Simulation summary

We ran DD-r2SCAN on Hf(La) in hexagonal La2O3 (total magnetic moment 1 μB for q = 0 and 0 μB for q = -1, metastable configuration at q = 0) (remark: one charge is never the lowest (negative U); the host also self-traps holes; such values missed their lab check) and found that its vertical emission energy if radiative (hole capture at charge -1) is 4.54 eV.

When the Mg(Si)–Ti(Si) pair in 4H-SiC (both defects at cubic (k) sites of the Si sublattice, net magnetic moment 2 μB when the charge is 0 and 1 μB when it is -1) is calculated with DD-r2SCAN (remark: the spin is unsure; such values missed their lab check), the vertical emission energy if radiative (electron capture at charge 0) is 2.38 eV, the vertical photoionization energy (electron release from charge -1) is 3.04 eV, the vertical emission energy if radiative (hole capture at charge -1) is 0.46 eV and the vertical photoionization energy (hole release from charge 0) is 1.12 eV.